Crystal, Space group, Case, Functional, Result
Heusler FeCo2Ge, Fm-3m, "Mg substituting for Co, 6.25% Mg", r²SCAN, N(E) within ~0.4 eV of EF 0.315 states/eV per atom; spin polarization ratio near the Fermi energy -5.57 %; total spin moment ms of the cell 46.99 μ_B; maximum site-projected spin moment 3.175 μ_B
TiAl3, I4/mmm, -, LDA (VWN), N(E) within ~0.4 eV of EF 0.390 states/eV per atom